DFT results

| Crystal | Symmetry | System | Method | E_vac − E_CBM [eV] |
|---|---|---|---|---|
| Lu₄Zr₃O₁₂(1-32) | P1 | top layer Lu₄Zr₃O₁₁, then O, from the bulk band edges | r2SCAN | 1.11 |